Computed values

Within rev-vdW-DF2, the Ge6SiC(11-20) surface (R3m) (9.5-Å-thick slab) is found to have an E_vac − EF of 4.34 eV.